DFT results

Task: estimate the RPBE//rev-vdW-DF2 result for the reaction MoOBr4* → MoOBr3* + Br* on Mo(321) (remark: the top lies below the separated reactants or products).
Answer: activation energy from the adsorbed reactant -0.01 eV and ETS relative to the gas-phase reactant -4.46 eV

Q: What does optB88-vdW//rev-vdW-DF2 give for breaking of the H–O bond of surface-bound OH, giving H* and O*, on Rh(111) predosed to 7.9 O per nm² (surface cell area 1.01 nm²) (remark: the same calculation in rev-vdW-DF2 missed its lab check on clean surfaces' barriers; the layer rearranges into a higher form than its reference, and a lower one may exist; the search may have missed a lower arrangement of the layer)?
A: The activation energy from the adsorbed reactant is 1.52 eV, the Ea,rev (from separately adsorbed products) is 1.09 eV and the ΔΔE_TS (covered − clean, each vs. gas phase) is 1.25 eV.

Q: What does rev-vdW-DF2 give for the bond scission of adsorbed BH2Cl that gives BH2* and Cl* on ruthenium (0001) (remark: this method missed its lab check)?
A: The activation energy from the adsorbed reactant is 0.31 eV and the ETS relative to the gas-phase reactant is -2.33 eV.